DFT results

ordered Sr0.5Ca0.5MgZnGe2 (space group #21), uniaxial strain ε = -1% along [001] by r2SCAN → cell volume per atom 21.0 A^3/atom
ordered Nb0.5Ta0.5SSe (space group #12) by PBEsol+DMFT → theoretical E_gap 0.00 eV